Simulation summary

r²SCAN predicts that orthorhombic In2VPO8 (space group No. 38) has a mean atomic volume of 12.9 Å³ per atom.
PBE predicts that tetragonal Al3As2Sb (space group No. 119) has a v_t (polycrystal) of 3.091 km/s and an elastic Debye temperature θ_D of 345.8 K.
PBEsol predicts that trigonal Ba3Si6N4O9 (space group No. 143) (+1.5% biaxial strain parallel to (0001)) has a mean atomic volume of 14.4 Å³ per atom.
PBE gives a sheet of ScFeCl6 (+2% biaxial strain in its plane) (remark: doubtful) a conduction-band effective mass of 4.97 m₀.
PBE predicts that monoclinic MgNiSe2 (magnesium nickel selenide) (space group No. 8) has a mean atomic volume of 22.5 Å³ per atom.
PBE+U predicts that trigonal Cu3Fe2VO6 (copper iron vanadium oxide) (space group No. 164) has a cell parameter a of 3.086 Å and a c of 17.27 Å.
PBEsol gives rhombohedral NaLuS2 (sodium lutetium sulfide) (space group No. 166) (under uniaxial strain of +4.5% in the [1-100] direction) a frequency of the lowest Γ-point optical mode (negative values denote imaginary frequencies) of 111.3 1/cm.
SevenNet-l3i5 (machine-learned potential) gives orthorhombic intermetallic SrPtZn (space group No. 46) (+1.6% biaxial strain parallel to (001)) a mean atomic volume of 23.0 Å³ per atom.
rev-vdW-DF2 gives orthorhombic Nb2WMoS8 (niobium tungsten molybdenum sulfide) (space group No. 25) (lattice fixed to that of Nb2WMoSe8) an average nearest-neighbor distance of 2.455 Å and a mean distance d_avg of the 3 nearest atoms from the S site of 2.475 Å.
r²SCAN predicts that monoclinic BaSr2Sn3O6 (barium strontium tin oxide) (space group No. 5) (-1.2% biaxial strain parallel to (001)) has a strain energy of 1.949 meV atom⁻¹ and a ⟨σ_∥⟩ (tension positive) of -1.535 GPa.
PBE gives orthorhombic intermetallic CsNaCd8Bi6 (space group No. 47) a calculated energy band gap of 0.00 eV.
SevenNet-l3i5 (machine-learned potential) predicts that orthorhombic intermetallic HfZr2TaMo2 (space group No. 44) (+3% biaxial strain parallel to (001)) has a mean atomic volume of 20.0 Å³ per atom.